Calculated properties

DFT (PBE) gives PbGeO4 in I41md a volumetric mass density of 7.742 g cm⁻³, a mean NN distance of 1.943 Å, a lattice constant a of 6.824 Å, a lattice constant c of 6.335 Å and a Ge-site bond length averaged over the 4 nearest neighbours of 1.906 Å.

DFT (PBEsol) gives Ba2O9PbSn3 in P4/mmm, #123 a volumetric mass density of 7.855 g cm⁻³, a mean NN distance of 2.218 Å, a lattice constant a of 4.107 Å, a lattice constant c of 12.31 Å and a Sn-site bond length averaged over the 6 nearest neighbours of 2.053 Å.

DFT (PBE) gives Li2Zn in R3m, #160 a volumetric mass density of 2.657 g cm⁻³, a mean NN distance of 2.797 Å, a lattice constant a of 2.847 Å and a Zn-site bond length averaged over the 12 nearest neighbours of 2.822 Å.

DFT (PBE) gives O8PbSi2W in Pm, #6 a volumetric mass density of 6.786 g cm⁻³, a mean NN distance of 1.840 Å, a lattice constant a of 4.453 Å, a b-axis length of 2.885 Å, a lattice constant c of 11.13 Å and a conventional unit-cell parameter β of 100.1 degrees.

DFT (PBEsol) predicts that Fe3Gd2Ru3Si4 in P2/m, #10 (remark: doubtful) has a volumetric mass density of 8.414 g cm⁻³, a mean NN distance of 2.459 Å, a lattice constant a of 5.163 Å, a b-axis length of 7.261 Å, a lattice constant c of 5.318 Å and a conventional unit-cell parameter β of 117.3 degrees.

DFT (PBEsol) gives rock-salt YAs in Fm-3m a volumetric mass density of 5.722 g cm⁻³, a mean NN distance of 2.875 Å, a lattice constant a of 5.751 Å and an As-site bond length averaged over the 6 nearest neighbours of 2.875 Å. Experiment gives YAs (Fm-3m) a density of 5.59 g/cm³ (298 K) and a = 5.786 Å (NaCl type).

DFT (PBEsol) predicts that BaClH in P6_3/mmc, #194 has a volumetric mass density of 4.337 g cm⁻³, a mean NN distance of 2.767 Å, a lattice constant a of 4.397 Å and a Ba-site bond length averaged over the 3 nearest neighbours of 2.539 Å. As measured, BaClH (PbClF type, P4/nmm) has a density of 4.08 g/cm³ (298 K).

r2SCAN meta-GGA predicts that Ag2As2CuHgS6 in P1, #1 has a volumetric mass density of 5.376 g cm⁻³, a mean NN distance of 2.331 Å, a lattice constant a of 6.472 Å, a b-axis length of 6.482 Å, a lattice constant c of 7.643 Å and a Cu-site bond length averaged over the 4 nearest neighbours of 2.317 Å.

r2SCAN meta-GGA predicts that AlMg2Tl in F-43m, #216 has a volumetric mass density of 5.204 g cm⁻³, a mean NN distance of 3.073 Å, a lattice constant a of 7.096 Å and an Al-site bond length averaged over the 8 nearest neighbours of 3.073 Å.

DFT (PBEsol) predicts that Sn2CdZnO4 in P4/mmm has a volumetric mass density of 7.209 g cm⁻³, a mean NN distance of 2.374 Å, a lattice constant a of 4.821 Å, a lattice constant c of 4.749 Å and a Sn-site bond length averaged over the 6 nearest neighbours of 2.399 Å.

DFT (PBE) predicts that ReAg in Cmmm has a volumetric mass density of 15.15 g cm⁻³, a mean NN distance of 2.652 Å, a lattice constant a of 3.030 Å, a b-axis length of 4.354 Å, a lattice constant c of 4.885 Å and a Re-site bond length averaged over the 14 nearest neighbours of 2.947 Å.

DFT (PBE) gives NiAl in R-3m a volumetric mass density of 5.449 g cm⁻³, a mean NN distance of 2.441 Å, a lattice constant a of 2.732 Å, a lattice constant c of 24.23 Å and an Al-site bond length averaged over the 12 nearest neighbours of 2.688 Å. When NiAl (Pm-3m) is measured, the density is 5.86 g/cm³.

PBE+D3(BJ) gives ordered MoS0.5Se1.5 in P-6m2, #187 a volumetric mass density of 6.684 g cm⁻³, a mean NN distance of 2.496 Å, a lattice constant a of 3.244 Å and a lattice constant c of 25.14 Å.

DFT (PBEsol) gives OZn in P6_3mc, #186 a volumetric mass density of 5.701 g cm⁻³, a mean NN distance of 1.974 Å, a lattice constant a of 3.230 Å, a lattice constant c of 10.49 Å and an O-site bond length averaged over the 4 nearest neighbours of 1.975 Å. Experimentally, OZn (phase not stated) has a density of 5.68 g/cm³ (single crystal, hexagonal, class 6mm).

r2SCAN meta-GGA predicts that Al2O6SnSr in P4/mmm, #123 has a volumetric mass density of 5.791 g cm⁻³, a mean NN distance of 1.987 Å, a lattice constant a of 3.736 Å, a lattice constant c of 7.320 Å and a Sn-site bond length averaged over the 12 nearest neighbours of 2.532 Å.

DFT-LDA gives ordered Al0.5In0.5N in P3m1, #156 a volumetric mass density of 5.582 g cm⁻³, a mean NN distance of 1.940 Å, a lattice constant a of 3.283 Å, a lattice constant c of 5.412 Å and an Al-site bond length averaged over the 4 nearest neighbours of 1.942 Å.